Computed values

According to PBE+D4, simple cubic Se (at p = 4 GPa) (remark: doubtful) has an enthalpy relative to the P3221 structure of 41.65 meV/atom.

At the DFT (r2SCAN) level, wurtzite HgTe [P63mc] (at 0.5 GPa) shows an enthalpy relative to the P3221 structure of -19.25 meV/atom.